compound & system & theory & remark & E_elec(RC) rel. to isolated reactants [kJ/mol] & electronic energy of transition state 1 (silicon–fluorine bond formation) referenced to the infinitely separated reactants [kJ/mol] & ΔE_el(separated reactants → intermediate adduct) [kJ/mol] & E_elec(TS2, Si–C breaking and H transfer) − E_elec(separated reactants) [kJ/mol] & product complex (PC) electronic energy relative to infinitely separated reactants [kJ/mol] \\
\hline
the aqueous cleavage of the Si-C bond of Si(OH)3-CH3 (a cluster model of a low-k organosilicate) by F⁻ & 6 further explicit waters, etchant at 1 mol/L, associative path & ωB97M-V/SMD//B3LYP-D4 & this method missed its lab check & -56.7 & -16.9 & -29.5 & 105.2 & -124.5 \\